rhombohedral C3CrNb3 in #160, biaxially strained by -0.75% in the (0001) plane / r2SCAN / lattice constant a: 3.074 Å / lattice constant c: 29.36 Å / density: 7.602 g/cm³ / mean distance to the nearest neighbour: 2.129 Å / shortest distance from Nb to its first shell of neighbours: 2.160 Å / longest distance from Nb to its first shell of neighbours: 2.255 Å
monoclinic Au3BiSe4 in #12 / HSE06 / computed band gap: 0.00 eV
Pt7Ge in Fm-3m, -2% uniaxial strain along [110] / PET-OMat-S (machine-learned potential) / volume: 15.5 Å³/atom
cubic strontium aluminum niobate (Sr2AlNbO6) in #225 / LMBJ (remark: doubtful) / hole mass (harmonic mean over directions): 1.327 m_e
monoclinic Ir2O12Sb5 in #12, lattice fixed to that of Ir2Bi5O12 / PBEsol / mean distance to the nearest neighbour: 2.075 Å / mean distance from the Sb site to its first shell of neighbours: 2.425 Å
VW4Ge3 in I4/mcm / r2SCAN / volume: 14.8 Å³/atom
monoclinic CoRu5Sn6 in #12, biaxially strained by +1.2% in the (001) plane / PBEsol / longest distance from Ru to its first shell of neighbours: 2.847 Å / strain normal to the (001) plane: -1.473 %
tetragonal CrNi9Ru2 in #123 / PBEsol / transverse speed of sound in a polycrystal: 3.326 km/s / elastic Debye temperature: 497.5 K
ZrSnSe4 in P2/m / optPBE-vdW / density of states within about 0.2 eV of the Fermi level: 0.265 states/eV per atom
TiNiSi-type GePtTi, biaxially strained by -0.75% in the (001) plane / PBEsol / energy relative to the unstrained cell: 1.898 meV/atom / mean in-plane stress, positive in tension: -2.311 GPa
monoclinic Se4TiZr in #10 / r2SCAN+rVV10 (remark: doubtful: the gap is so narrow that the bands may be crossed or inverted) / computed smallest direct gap: 0.260 eV
triclinic AlGa4NP4 in #1, biaxially strained by -1.6% in the (001) plane / PET-OMAD-S (machine-learned potential) / volume: 17.6 Å³/atom